DFT results

| Formula | Case | Functional | Remark | Electric quadrupole coupling constant C_Q of the O-17 nucleus [MHz] | EFG asymmetry parameter η |
|---|---|---|---|---|---|
| low-density a-InGaZnO4 (ρ = 4.75 g/cm³) | O atom (bonded to 2 In and 2 Zn; 3.16 Å from the defect) at interstitial H (charge -1; as H on metal; nearest metals Zn at 1.7 Å, In at 1.8 Å, Zn at 2.9 Å, In at 3.2 Å and Ga at 3.3 Å) | r2SCAN | such values missed their lab check; a learned potential made the glass; usually not the lowest form at this charge | 1.54 | 0.13 |